{"compound": "Pt3RhLa2Ge4", "space_group": "P-4m2, #115", "method": "PBEsol+DMFT", "largest screened d-shell local moment in the paramagnetic phase [μB]": 0.162, "max. instantaneous d moment [μB]": 1.200, "mass enhancement factor": 1.064}
{"compound": "Cd3Mn2Zr", "space_group": "P4/mmm, #123", "method": "PBEsol+DMFT", "largest screened d-shell local moment in the paramagnetic phase [μB]": 3.551, "max. instantaneous d moment [μB]": 3.659}